Calculations on CeMnO(AsO₄) in C2/c with r2SCAN+U yield an electron density of states mass of 0.35 m_e, an effective density of conduction states at 300 K of 5.2e+18 per cm³, a distance to the next conduction band of its spin of 1.67 eV, a distance to the conduction bottom of the other spin of 0.31 eV, a hole density of states mass of 21 m_e and an effective density of valence states at 300 K of 2.4e+21 per cm³.

Calculations on CaNbVO₆ in P3̄1c with r2SCAN shifted to the HSE06 gap yield a refractive index at long wavelengths of 2.26, an electronic permittivity of 5.11, a refractive index at 589 nm of 2.38, a birefringence at long wavelengths of 0.228, a birefringence at 589 nm of 0.278 and a Abbe number of 13.